Simulation summary

Al2 B1 N4 Y1 (#8) (6 GPa) was studied in DFT-PBEsol, where its electron band mass equals 0.89 m₀.

Within MACE-MPA-0+D3(BJ) (machine-learned potential), Hf1 O6 Pb2 Zr1 (#6) is found to have a lowest ω_opt(Γ) (< 0 if imaginary) of -58.45 cm-1.